According to r2SCAN with half a core hole, an O atom (neighbours Ga at 1.88 Å (which has 4 O), In at 2.08 Å (5 O), Zn at 2.16 Å (4 O), In at 2.28 Å (6 O); 2.06 Å from the defect) at an O vacancy (charge +2; the missing O was bonded to 1 In, 1 Ga and 1 Zn; nearest metals Zn at 1.8 Å, Ga at 2.0 Å, In at 2.6 Å, In at 3.3 Å and In at 3.4 Å) in amorphous indium gallium zinc oxide with an atomic ratio of In:Ga:Zn = 3:1:2 (1 eV broadening, energy scale calibrated to ZnO's measured peak) (remark: such values missed their lab check; a learned potential made the glass; the structure isn't a minimum in HSE06) has an O K-edge XANES onset energy at σ = 0.25 Mb of 531.90 eV, an O K-edge XAS intensity-weighted average energy (IWAE, 528–548 eV) of 538.80 eV, a position of the 1st of 4 absorption peaks at the O K edge of 533.9 eV, an O K-edge XAS peak position (peak 2 of 4) of 536.8 eV, an energy of the 3rd of 4 absorption maxima at the oxygen K edge of 539.4 eV and an energy position of peak 4 of 4 in the O K-edge X-ray absorption near-edge structure of 541.2 eV.